{"formula": "Lu/InGaAs2(110) Schottky junction", "xc": "r2SCAN", "interface energy per unit area [J m⁻²]": -3.70}
{"formula": "I4/mmm In(101) on P63/mmc MoS2(0001)", "xc": "r²SCAN+rVV10", "remark": "this method failed a lab check: work of separation", "work of separation W_sep [J m⁻²]": 0.521}
{"formula": "trirutile MgSb2O6(001)/tetragonal Ba2SnO4(001), lattice match 2", "xc": "r²SCAN+rVV10 with HSE06 band edges", "valence band offset ΔEv (positive if lower in the substrate) [eV]": -0.0285, "conduction band offset ΔEc (positive if lower in the substrate) [eV]": -1.18}
{"formula": "bct In(110)/orthorhombic InI(111) junction, lattice match 3", "xc": "r²SCAN+rVV10", "shortest film–substrate distance [Å]": 3.21, "interface dipole barrier [eV]": -0.169}